Computed values

monoclinic HfTaSnS6 (Cm, monoclinic), on the lattice of HfVSnS6 by rev-vdW-DF2 → density of electronic states g(E) within roughly 0.2 eV on either side of the Fermi level 0.234 states/eV per atom